First-principles data

rhombohedral Fe5Co4Sn (space group R-3m), (10-17)-oriented surface
functional: DFT (r2SCAN)
surface energy: 2.26 J/m2

monoclinic SrFeAlTiN2 (space group P2_1/m), (001)-oriented surface
functional: DFT (PBEsol)
surface energy: 1.36 J/m2

tetragonal FePd2Ga7 (space group I4/mmm), (001)-oriented surface
functional: DFT (r2SCAN)
surface energy: 1.02 J/m2

LiTa3N4 (space group Pmma), (211) surface
functional: DFT (r2SCAN)
surface energy: 2.21 J/m2